{"formula": "ZrSnSi2O8", "sg": "I-4", "case": "+3% biaxial strain in the (001) plane", "xc": "DFT (r2SCAN)", "(001) out-of-plane strain [%]": -2.979}
{"formula": "cubic tantalum carbide", "case": "+0.8% biaxial strain in the (001) plane", "xc": "DFT-PBEsol", "remark": "without LO-TO splitting", "highest phonon wavenumber at q = 0 (without LO–TO splitting) [cm⁻¹]": 567}